Simulation summary

Within r²SCAN on r²SCAN+rVV10 geometries, a surface Ti atom (bonded to H and 5 N; 0.1 Å below the adsorbate-free surface's top heavy atom; one of 3 alike) beside the adsorbed product of the step SiH3* → SiH2* + H* (earlier: SiH3(NiPr2) dissociates at its bond to NiPr2) on TiN(100) (clean surface) (at a coverage of 0.86/nm²) (remark: the product may have lower forms) is found to have an initial-state Bader charge of Ti (no core hole) of 1.82 e and a QTAIM charge of Ti in the presence of the core hole, including the hole's charge of 1.44 e.
A Ti atom (in C9H24N3Ti; bonded to 3 N, and to 2 Si and Ti of the surface) of reacted Ti(NEtMe)4 (split into C9H24N3Ti (on Si and Ti) and C3H8N (on Ti)) on clean (001)-oriented C54 TiSi2 surface (at a coverage of 0.64/nm²) was studied in r²SCAN on r²SCAN+rVV10 geometries (remark: the thin slab distorts; the surface is metastable, as it has a lower form; other products may be lower), where its initial-state Bader charge of Ti (no core hole) equals 1.76 e, its QTAIM charge of Ti in the presence of the core hole, including the hole's charge equals 1.38 e and its screening electrons gained by the adsorbate with the core hole (Bader count, which overstates charge transfer) equals 1.14.
Within r²SCAN on r²SCAN+rVV10 geometries, a surface Ti atom (bonded to 5 O, and to Cl of the adsorbate; 0.7 Å below the adsorbate-free surface's top heavy atom) beside reacted SiH2Cl2 (split into ClH2Si (on O and Ti) and Cl (on Ti)) on clean (101)-oriented anatase-type TiO2 surface (at a coverage of 0.86/nm²) (remark: other products may be lower) is found to have an initial-state Bader charge of Ti (no core hole) of 2.29 e.